formula	symmetry	method	plasma energy [eV]	square root of the mean-square Fermi velocity [×10⁵ m/s]	figure of merit ρ0λ [×10⁻¹⁶ Ω m²]	smallest intraband plasma frequency [eV]	highest plasma frequency ωp in any direction [eV]	resistivity scaling figure of merit ρλ for the best axis [×10⁻¹⁶ Ω m²]
BiCGaSc4	Cmcm, orthorhombic	DFT (r2SCAN)	1.03	3.09	154	0.79	1.37	99.4
AsP2	C2/m, monoclinic	r2SCAN+rVV10	3.41	9.77	41.8	0.46	5.81	14.5
PtTa2Te7	C2/m, monoclinic	r2SCAN+rVV10	1.21	2.97	117	0.56	1.80	57.9
Ir4Mg5Sn	C2/m, monoclinic	DFT (r2SCAN)	4.10	5.45	17.2	3.65	4.32	14.9